First-principles data

r2SCAN predicts that Mo5Re in C2/m, monoclinic has an average distance from the Re site to its 8 nearest neighbors of 2.723 Å.